DFT results

[AFQMC on the volume (against r²SCAN)] AcAlO₃ (Pm-3m): correction by AFQMC to the volume = 0.0 %
[AFQMC on the volume (against r²SCAN)] Sr₂TeF₂ (I4/mmm): correction by AFQMC to the volume = -0.6 %
[AFQMC on the volume (against r²SCAN)] AlGeO₃ (P-31m): correction by AFQMC to the volume = 0.2 %
[AFQMC on the volume (against r²SCAN+rVV10)] MgCdS₂ (P-4m2): correction by AFQMC to the volume = -0.3 %
[AFQMC on the volume (against r²SCAN)] K₂CeTe₃O₁₂ (R-3m): correction by AFQMC to the volume = -2.2 %
[AFQMC on the volume (against r²SCAN)] Sr₂OTe (P4/nmm): correction by AFQMC to the volume = -1.0 %
[AFQMC on the volume (against r²SCAN)] ZrGeO₄ (I4₁/a): correction by AFQMC to the volume = -0.9 %
[AFQMC on the volume (against r²SCAN)] monoclinic GaAlO₃ (C2/m): correction by AFQMC to the volume = 0.6 %